DFT results

With PBEsol ΔSCF on r2SCAN+rVV10 geometries, we obtain for a surface Hf atom (bonded to 5 O, and to S of the adsorbate; 1.7 Å below the adsorbate-free surface's top heavy atom) beside reacted EtSH (split into C2H5S (on Hf) and H (on O)) on pristine surface of amorphous HfO2 (coverage 0.84 per nm²) (remark: its lab check passed, but had no case like this; one small patch, and a learned potential made the glass; its calibration, in a metal, may not carry over; other products may be lower; less sure for a transition metal in a compound) a Hf 4f7/2 binding energy (referenced to the vacuum level of the adsorbate-free surface, calibrated to one measured line) of 21.25 eV.